First-principles data

Formula; Space group; System; Theory; Result
orthorhombic MgHfAg4; Cmmm; at a pressure of 3 GPa; DFT-PBEsol; average DOS within approximately ±0.2 eV of the Fermi level 0.395 states/eV per atom
hexagonal Zr3Ta3SiAs2; P-62m; -; DFT-r2SCAN; average DOS within approximately ±0.2 eV of the Fermi level 1.098 states/eV per atom
moncheite (platinum ditelluride); -; biaxially strained by -1.6% in the (0001) plane; DFT-r2SCAN; "average DOS within approximately ±0.2 eV of the Fermi level 0.352 states/eV per atom; ⟨v_F⟩ 4.914 10⁵ m/s; elastic strain energy 6.262 meV per atom; mean in-plane normal stress in the tension-positive convention -2.327 GPa"
FeNi2Te4; C2/m; +2% biaxial strain in the (001) plane; rMS-RPBEl; average DOS within approximately ±0.2 eV of the Fermi level 0.701 states/eV per atom